Computed values

According to DD-PBE0 on HSE06 geometries, the lanthanum-sulfur pair (La_Hf–S_O) in m-HfO2 (charge 0, spin 1/2, on the O site with 3 Hf at a mean 2.08 Å, about C1 symmetry, nucleus: Hf with 6 O at 2.05 to 2.20 Å and 1 S at 2.49 Å, 2.49 Å from the atom with the most spin) (remark: this charge is never the stable one) has a site spin magnetisation (Voronoi-cell integration) of 0.002 electrons.